DFT results

| Crystal | Space group | Case | Theory | Remark | Result |
|---|---|---|---|---|---|
| HfZr5C4 | C2/m | interstitial Ne | r2SCAN | - | binding energy of a single interstitial Ne atom -3.73 eV; effective volume of one added neon atom 8.4 Å3; change in total magnetization of the cell upon insertion of one Ne atom 0.00 Bohr magnetons |
| tetragonal CaRu2B2 | #139 | Ne_{i} | r2SCAN | - | binding energy of a single interstitial Ne atom -1.90 eV; effective volume of one added neon atom 13.8 Å3; change in total magnetization of the cell upon insertion of one Ne atom 0.00 Bohr magnetons |
| epsilon-Ag3Sn | Pmmn | interstitial Ne | r2SCAN | with the framework broken | binding energy of a single interstitial Ne atom -3.14 eV |
| orthorhombic HfZr5N3 | #65 | Ne_{i} | r2SCAN | - | binding energy of a single interstitial Ne atom -4.79 eV; effective volume of one added neon atom 6.2 Å3; change in total magnetization of the cell upon insertion of one Ne atom 0.00 Bohr magnetons |
| L12 Ni3Ge | Pm-3m | interstitial Ne | r2SCAN | with the framework broken | binding energy of a single interstitial Ne atom -8.04 eV |
| monoclinic BaAu2Zn3 | #12 | Ne_{i} | r2SCAN | - | binding energy of a single interstitial Ne atom -0.84 eV; effective volume of one added neon atom 15.8 Å3; change in total magnetization of the cell upon insertion of one Ne atom 0.00 Bohr magnetons |
| cubic Mo3Zn3N | #227 | Ne_{i} | r2SCAN | - | binding energy of a single interstitial Ne atom -6.67 eV; effective volume of one added neon atom 18.6 Å3; change in total magnetization of the cell upon insertion of one Ne atom 0.00 Bohr magnetons |
| Ta5Rh | C2/m | interstitial Ne | r2SCAN | - | binding energy of a single interstitial Ne atom -7.48 eV; effective volume of one added neon atom 17.0 Å3; change in total magnetization of the cell upon insertion of one Ne atom 0.00 Bohr magnetons |
| monoclinic Y3Ni19B10 | #12 | Ne_{i} | r2SCAN | - | binding energy of a single interstitial Ne atom -4.21 eV; effective volume of one added neon atom 10.0 Å3; change in total magnetization of the cell upon insertion of one Ne atom 0.00 Bohr magnetons |
| Co8Ga | I4/mmm | interstitial Ne | r2SCAN | with the framework broken | binding energy of a single interstitial Ne atom -7.45 eV |
| Fe2Pt | I41/amd | interstitial Ne | r2SCAN | - | binding energy of a single interstitial Ne atom -4.37 eV; effective volume of one added neon atom 13.9 Å3; change in total magnetization of the cell upon insertion of one Ne atom -0.25 Bohr magnetons |
| monoclinic Zn3Te2Se | #9 | Ne_{i} | r2SCAN+rVV10 | - | binding energy of a single interstitial Ne atom -0.95 eV; effective volume of one added neon atom 10.6 Å3; change in total magnetization of the cell upon insertion of one Ne atom 0.00 Bohr magnetons |
| FeCo10B3 | Fm-3m | interstitial Ne | r2SCAN | - | binding energy of a single interstitial Ne atom -3.07 eV; effective volume of one added neon atom 6.5 Å3; change in total magnetization of the cell upon insertion of one Ne atom -0.22 Bohr magnetons |
| orthorhombic BaNiGe | #62 | Ne_{i} | r2SCAN | - | binding energy of a single interstitial Ne atom -1.26 eV; effective volume of one added neon atom 14.3 Å3; change in total magnetization of the cell upon insertion of one Ne atom 0.00 Bohr magnetons |
| tetragonal Fe5GeB2 | #140 | Ne_{i} | r2SCAN | - | binding energy of a single interstitial Ne atom -5.18 eV; effective volume of one added neon atom 14.4 Å3; change in total magnetization of the cell upon insertion of one Ne atom -0.09 Bohr magnetons |
| rhombohedral ordered Hg0.5Cd0.5Te | #160 | Ne_{i} | r2SCAN+rVV10 | - | binding energy of a single interstitial Ne atom -0.40 eV; effective volume of one added neon atom 8.6 Å3; change in total magnetization of the cell upon insertion of one Ne atom 0.00 Bohr magnetons |